Calculated properties

When the reaction [C2H5S2]* + HfCl4 → Cl* + [C2H5S2]HfCl3 at a full inhibitor layer of 1,2-ethanedithiol (bound by ethanedithiol + OH* → C2H5S2* + H2O; 3.3 per nm²) on a-HfO$_2$ with an OH site density of 6.7 sites/nm² (1.19 nm² periodic slab, gas held at 10 Pa) is calculated with transition-state theory on ωB97M-V//r2SCAN+rVV10 (remark: not checked against measurements; an unconfirmed saddle; one patch of a glass that a learned potential made; with estimated vibrations), the activation energy of the reaction from the adsorbed state, from the local Arrhenius slope at 250 °C is 0.52 eV, the log10(k/s⁻¹) from the adsorbed state at 250 °C is 8.1, the log10 of the reverse rate constant in s⁻¹ at 250 °C is 6.5 and the lg of the reactive collision probability at the surface at 250 °C is 0.0.